Q: What does DFT-r2SCAN give for an antimony substitutional on palladium (4-fold site) in palladium silicide (Pd₂Si) (P31m) (substitution level 1/18)?
A: The lattice constant c is 3.434 Å, the mean distance from the doped site to its 4 nearest neighbours is 2.730 Å and the change in volume per atom is 4.662 %.